Calculations on ZnMg2O3 (C2/m) with PBE+D3(BJ) yield a calculated band gap of 2.69 eV. With DFT-PBEsol, we obtain for GaAuS2 (R-3m) an energy of formation of -0.41 eV/atom. With DFT-PBE, we obtain for VNbTaSi6 (P2) a volume of 14.1 Å³/atom. Calculations on MoW3Se8 (Pmm2) with PBE+D3(BJ) yield a lattice constant a of 3.280 Å, a lattice constant b of 12.77 Å, a lattice constant c of 5.682 Å, a density of 8.924 g/cm³ and a mean distance to the nearest neighbour of 2.533 Å.